Simulation summary

According to OFR2, monoclinic FeAsO4 [P21/c] (remark: not the ground state) has a net magnetic moment μ of 0.83 μB per atom.
At the HISS level, a (100) slab of orthorhombic lanthanum yttrium oxide [Pnma] (9.1 Å slab) shows a computed electronic band gap of 4.89 eV.
According to DFT-PBEsol, GaNi2V [I4/mmm] has an elastic stiffness c13 of 204.0 GPa, an elastic stiffness c33 of 212.9 GPa, an elastic stiffness c44 of 118.8 GPa, a Poisson's ratio from the Hill-averaged bulk and shear moduli of 0.399, a longitudinal sound velocity vl (polycrystalline) of 5.620 km s⁻¹ and a vt (polycrystal) of 2.308 km s⁻¹.
According to HISS, a (11-20) slab of Ni3Sn2Zr2 [R3m] (6.5 Å slab) has a computed electronic band gap of 0.00 eV.